Calculated properties

Calculations on ZrK₂PoO₆ (Fm3̄m, cubic) with SCAN (remark: doubtful) yield a direction-averaged hole mass mh (harmonic mean) of 1.468 m0.